Simulation summary

Cd3I2O12Pb2Se4 (space group P2/c)
functional: DFT-r2SCAN
nearest-neighbour bond length d(Se–O): 1.68 Å
nearest-neighbour bond length d(Cd–O): 2.28 Å
nearest-neighbour bond length d(Pb–O): 2.41 Å
nearest-neighbour bond length d(Pb–I): 3.45 Å

Au3BaGa (space group I4mm)
functional: DFT-r2SCAN
nearest-neighbour bond length d(Au–Ga): 2.52 Å
nearest-neighbour bond length d(Ba–Au): 3.43 Å

RbSr2OsO5 (space group Immm)
functional: DFT-r2SCAN
nearest-neighbour bond length d(Os–O): 1.95 Å
nearest-neighbour bond length d(Sr–O): 2.46 Å
nearest-neighbour bond length d(Rb–O): 3.03 Å

C12H17NO4 (space group P-1)
functional: r²SCAN+rVV10
nearest-neighbour bond length d(H–O): 0.97 Å
nearest-neighbour bond length d(H–N): 1.02 Å
nearest-neighbour bond length d(C–H): 1.09 Å
nearest-neighbour bond length d(C–N): 1.30 Å
nearest-neighbour bond length d(C–O): 1.30 Å
nearest-neighbour C–C distance: 1.38 Å

K2MgI4 (space group P21/m)
functional: r²SCAN+rVV10
nearest-neighbour bond length d(Mg–I): 2.71 Å
nearest-neighbour bond length d(K–I): 3.49 Å

Pd6Pt5Zr (space group Immm)
functional: DFT-r2SCAN
nearest-neighbour Pt–Pt distance: 2.74 Å
nearest-neighbour Pd–Pd distance: 2.77 Å
nearest-neighbour bond length d(Pd–Pt): 2.78 Å
nearest-neighbour bond length d(Zr–Pd): 2.78 Å

Fe(C3H6O)2(SCN)2 (space group P-1)
functional: r²SCAN+rVV10
nearest-neighbour bond length d(H–C): 1.09 Å
nearest-neighbour bond length d(N–C): 1.17 Å
nearest-neighbour bond length d(C–O): 1.23 Å
nearest-neighbour bond length d(C–S): 1.63 Å
nearest-neighbour bond length d(N–Fe): 2.04 Å

Ba3Pd4Ag2 (space group C2/m)
functional: DFT-r2SCAN
nearest-neighbour bond length d(Pd–Ag): 2.72 Å
nearest-neighbour bond length d(Ba–Pd): 3.01 Å

RbTe2Ti (space group C2/c)
functional: r²SCAN+rVV10
nearest-neighbour bond length d(Ti–Te): 2.67 Å
nearest-neighbour bond length d(Rb–Te): 3.77 Å

F6Ge2Sr (space group C2/c)
functional: DFT-r2SCAN
nearest-neighbour bond length d(Ge–F): 1.85 Å
nearest-neighbour bond length d(Sr–F): 2.47 Å

AlHfPt (space group P-62m)
functional: DFT-r2SCAN
nearest-neighbour bond length d(Pt–Al): 2.58 Å
nearest-neighbour bond length d(Hf–Pt): 2.80 Å

AgBi2Pd6 (space group C2/m)
functional: DFT-r2SCAN
nearest-neighbour Pd–Pd distance: 2.74 Å
nearest-neighbour bond length d(Pd–Bi): 2.76 Å
nearest-neighbour bond length d(Pd–Ag): 2.81 Å